Compound	System	Method	Remark	Energy of the transition state less that on the clean surface, both relative to the gas [eV]
the reaction SiH3CH3* → SiH2CH3* + H* on Si-terminated C54-TiSi2(111) precovered with 10.3 Cl per nm²	1.36 nm² cell	rev-vdW-DF2	this method missed its lab check on clean surfaces' barriers; the layer has a lower arrangement that the search missed; the barrier may be too high, as the path starts above the reactants' lowest state; the surface itself rearranges; counts from the reactant's rearranged layer; the top may be too high, as its layer is in a higher form than the reactant's; may include a further rebuilding of the surface; it binds differently on the clean surface; the clean surface's value is doubtful	1.65
formation of N(CH3)2* and NH2* from (CH3)2NNH2* on molybdenum (110) precovered with (CH3)3CN at an areal density of 2.9 × 10¹⁴ cm⁻²	surface cell area 1.75 nm²	r2SCAN+rVV10//rev-vdW-DF2	the same calculation in rev-vdW-DF2 missed its lab check on clean surfaces' barriers; the clean surface's cell may differ in width	1.28
reaction Ni(iPr-dad)2* → Ni(CH3CH(CH3)NCHCHNC(CH3)CH3)(iPr-dad)* + H* on Ni/Si-terminated NiSi(111) precovered with 0.6 iPr-dad per nm²	1.54 nm² cell, iPr-dad: 1,4-diisopropyl-1,4-diazabutadiene	rev-vdW-DF2	this method missed its lab check on clean surfaces' barriers	1.13
CH3CH2I* → CH3CHI* + H* on Ru(0001) with 1.9 nm⁻² of preadsorbed 1,3-cyclohexadiene	1.59 nm² cell, chd: 1,3-cyclohexadiene	rev-vdW-DF2	this method missed its lab check on clean surfaces' barriers; only an estimate, as no saddle converged; the clean surface's cell may differ in width; the clean surface's value is doubtful; further bonds break past the saddle; the top lies below the separated reactants or products	0.66
*Ni(CO)4 decomposition to *Ni(CO)3 + *CO over the Si-terminated (111) facet of NiSi2 already covered by 5.2 I adatoms per nm²	surface cell area 1.15 nm²	optB88-vdW//rev-vdW-DF2	the same calculation in rev-vdW-DF2 missed its lab check on clean surfaces' barriers; only an estimate, as no saddle converged; it binds differently on the clean surface	0.52
CH3CH2OH* → CH3CH2O* + H* on EtCp-precovered Ir(111) (1.9 EtCp/nm²)	surface cell area 1.61 nm²	rev-vdW-DF2	this method missed its lab check on clean surfaces' barriers; it binds differently on the clean surface; the clean surface's cell may differ in width	0.10
dissociation of adsorbed SiH3N(CH3)2 into adsorbed SiH2N(CH3)2 and adsorbed H on the Si-terminated (011) surface of PtSi (b < a < c setting) precovered with 17.7 Pt per nm²	surface cell area 1.58 nm²	RPBE//rev-vdW-DF2	the saddle has no imaginary mode on a rigid slab; it binds differently on the clean surface	-0.29
AlH(CH3)2* → Al(CH3)2* + H* on F-precovered, Al-terminated Al3Ti(110) (15.0 F/nm²)	surface cell area 1.4 nm²	rev-vdW-DF2	this method missed its lab check on clean surfaces' barriers; the layer has a lower arrangement that the search missed; the saddle has no imaginary mode on a rigid slab; the surface itself rearranges; may include a further rebuilding of the surface; it binds differently on the clean surface	0.34
dissociation of adsorbed SiH2Cl2 into adsorbed SiHCl2 and adsorbed H on the Si-terminated (011) surface of MnP-type RhSi (b < a < c setting) precovered with 8.8 Cl per nm²	surface cell area 1.58 nm²	r2SCAN+rVV10//rev-vdW-DF2	the same calculation in rev-vdW-DF2 missed its lab check on clean surfaces' barriers; it binds differently on the clean surface	1.09
NbBr5* → NbBr4* + Br* on Cl-precovered, Si-terminated NbSi2(10-12) (7.8 Cl/nm²)	surface cell area 1.53 nm²	RPBE//rev-vdW-DF2	the layer has a lower arrangement that the search missed; the surface itself rearranges; the layer rearranges into a higher form than its reference, and a lower one may exist; it binds differently on the clean surface	2.80
SiH2Cl2* → SiHCl2* + H* on I-precovered, Si-terminated TaSi2(10-12) (6.5 I/nm²)	surface cell area 1.53 nm²	rev-vdW-DF2	this method missed its lab check on clean surfaces' barriers; the barrier may be too high, as the path starts above the reactants' lowest state; the layer rearranges into a higher form than its reference, and a lower one may exist; the search may have missed a lower arrangement of the layer; it binds differently on the clean surface	3.16
H loss from adsorbed CH3OH to give CH2OH* and H* on Rh(211) after preadsorption of 1.7 C5H5 per nm²	surface cell area 1.78 nm²	RPBE//rev-vdW-DF2	the search may have missed a lower arrangement of the layer; the clean surface's cell may differ in width	0.24